Formula	Space group	System	Method	Remark	Result
Pb2CuIn	P4/mmm	-	vdW-DF-C09	-	enthalpy of formation 0.28 eV atom⁻¹
BAl3P2As2	Pmm2	-	MS2	doubtful: it includes the strain energy of another functional's geometry	enthalpy of formation -0.40 eV atom⁻¹
antifluorite Rb2S	Fm-3m	at 3 GPa	PBE+D3(BJ)	-	min. optical phonon freq. at Γ (imag. as negative) 100.2 cm⁻¹; one-third of the trace of the high-frequency dielectric tensor 3.300; n_avg (long-wavelength limit, mean over directions) 1.817; linear birefringence (e-ray index minus o-ray index) 0.000
K2ZnZrO4 (potassium zinc zirconium oxide)	F-43m	at 3 GPa	mBJ	-	computed minimum direct band gap 5.104 eV